Ca-alloyed SrTiO₃ perovskite with 4 Ca on the Sr sublattice per 8 formula units, one quasi-random cell, (001) film clamped to the lattice of SrRuO3, space group Pm, pseudocubic axes a ≤ b
functional: r2SCAN+rVV10
remark: not checked against measurements; the perovskite cell's tilts and polarity may come from its cation order; for one orientation of the dopants; omits the quantum motion that keeps real SrTiO3 non-polar; includes local shifts around the defects
mean Ti polar displacement ⟨ua⟩: 0.155 Å
b component of the average Ti polar displacement: 0.067 Å
mean Ti polar displacement along the c axis: 0.000 Å